First-principles data

According to transition-state theory with Eckart tunneling on r2SCAN-D4//ωB97X-D3(BJ), the gas-phase abstraction Cu(iPr-amd) + O → Cu(CH₃CH(CH₃)NC(CH₂)NCH(CH₃)CH₃) + OH (iPr-amd: N,N'-diisopropylacetamidinate) (remark: not checked against measurements; in ωB97M-V at 300 °C it's limited by collisions, so only an upper bound; overstated, as the saddle lies below the reactants; the pair may be trapped as a complex) has a common logarithm of the high-pressure limiting rate coefficient in cm³ molecule⁻¹ s⁻¹ at 100 °C of -9.2, a common logarithm of the high-pressure limiting rate coefficient in cm³ molecule⁻¹ s⁻¹ at 200 °C of -9.2, a common logarithm of the high-pressure limiting rate coefficient in cm³ molecule⁻¹ s⁻¹ at 300 °C of -9.1 and a common logarithm of the high-pressure limiting rate coefficient in cm³ molecule⁻¹ s⁻¹ at 400 °C of -9.1. At the transition-state theory with Eckart tunneling on PW6B95-D3(BJ)//ωB97X-D3(BJ) level, the gas-phase ligand exchange NbH3Cp2 + AlH3 → NbH4Cp + AlH2Cp (remark: not checked against measurements; in ωB97M-V at 300 °C it's limited by the products' separation, so only an upper bound) shows a common logarithm of the high-pressure limiting rate coefficient in cm³ molecule⁻¹ s⁻¹ at 100 °C of -36.8, a common logarithm of the high-pressure limiting rate coefficient in cm³ molecule⁻¹ s⁻¹ at 200 °C of -30.2, a common logarithm of the high-pressure limiting rate coefficient in cm³ molecule⁻¹ s⁻¹ at 300 °C of -25.9 and a common logarithm of the high-pressure limiting rate coefficient in cm³ molecule⁻¹ s⁻¹ at 400 °C of -22.8. At the transition-state theory with Eckart tunneling on r2SCAN-D4//ωB97X-D3(BJ) level, the gas-phase ligand exchange TiCpCl3 + AlH3 → TiHCl3 + AlH2Cp (remark: not checked against measurements; in ωB97M-V at 300 °C it's limited by the products' separation, so only an upper bound; one step's saddle wasn't found in DFT) shows a common logarithm of the high-pressure limiting rate coefficient in cm³ molecule⁻¹ s⁻¹ at 100 °C of -23.1, a common logarithm of the high-pressure limiting rate coefficient in cm³ molecule⁻¹ s⁻¹ at 200 °C of -19.9, a common logarithm of the high-pressure limiting rate coefficient in cm³ molecule⁻¹ s⁻¹ at 300 °C of -17.8 and a common logarithm of the high-pressure limiting rate coefficient in cm³ molecule⁻¹ s⁻¹ at 400 °C of -16.7. According to transition-state theory with Eckart tunneling on CCSD(T)//ωB97X-D3(BJ), the vapor-phase conversion of TiH₃F and SiH₄ into TiH₄ and SiH₃F by exchange of ligands (remark: not checked against measurements; its basis overbinds saddles with such heavy atoms, so the barrier is probably too low) has a common logarithm of the high-pressure limiting rate coefficient in cm³ molecule⁻¹ s⁻¹ at 100 °C of -26.4, a common logarithm of the high-pressure limiting rate coefficient in cm³ molecule⁻¹ s⁻¹ at 200 °C of -22.9, a common logarithm of the high-pressure limiting rate coefficient in cm³ molecule⁻¹ s⁻¹ at 300 °C of -20.8 and a common logarithm of the high-pressure limiting rate coefficient in cm³ molecule⁻¹ s⁻¹ at 400 °C of -19.4.